First-principles data

## GaBN<sub>2</sub> (P3m1, trigonal)
LDA results
calculated band gap: 3.40 eV